DFT results

According to DFT-PBE, SnSiO4 (P21) has a mean distance from Sn to its 4 nearest neighbours of 1.975 Å.
At the DFT-PBEsol level, ordered MgSn₀.₅Si₀.₅N₂ (No. 7) shows a mean distance from Sn to its 4 nearest neighbours of 2.062 Å.